Computed values

Calculations on O2 adsorbed on Rh(111) with detailed balance with unit sticking on RPBE//rev-vdW-DF2 (remark: the same calculation in rev-vdW-DF2 missed its lab check on binding energies; some starts fell apart, so it may be short-lived) yield a log10 k_des (s⁻¹) at 200 °C of 7.3, a log10 k_des (s⁻¹) at 300 °C of 8.9 and a log10 k_des (s⁻¹) at 400 °C of 10.0.

Calculations on CH2NH on the N/Ti-terminated (100) surface of TiN with rev-vdW-DF2 (remark: this method missed its lab check) yield an adsorption energy ΔE_ads (exothermic negative) of -1.04 eV and an energy of formation from CH4(g), NH3(g) and H2(g) of 1.37 eV.